Computed values

amorphous SiO₂ surface with an OH density of 4.1 nm⁻², isopropoxodimethylaluminium adsorbed on a full inhibitor layer of bis(dimethylamino)dimethylsilane (bound by SiMe2(NMe2)2 + H* → SiC4H12N* + C2H7N; 2.1 per nm²), less one molecule per cell,, slab cell with a surface area of 1.45 nm² | rev-vdW-DF2//r2SCAN+rVV10 (remark: not checked against measurements; one patch of a glass that a learned potential made; the reference layer relaxed to a lower form; the slab has a lower form) | E_ads of the molecule (negative = bound) -1.41 eV